SnGeSi (P3m1), In dopant on a Ge site (next to 1 Ge and 3 Sn), substitution level 1/8 by DFT (r2SCAN) -> lattice constant a 4.172 Å, lattice constant c 10.41 Å, mean distance from the doped site to its 4 nearest neighbours 2.690 Å, change in volume per atom 1.562 %